Within DFT-PBEsol, lonsdaleite Ge(10-10) (hydrogen-terminated film, 6.9 Å thick) is found to have an EA of 3.56 eV.
An atomically thin sheet of PbF₄ (#139) (3-layer-thick film) was studied in HSE06@PBE, where its EA equals 8.14 eV.
Within HSE06@PBE, the (010) surface of Ge5STe4 (Cm) (8.1 Å film) is found to have an EA of 3.78 eV.
Within DFT-HSE06, In substituting for Pt in a sheet of PtSe2 (14.3% In) is found to have an EA of 5.76 eV.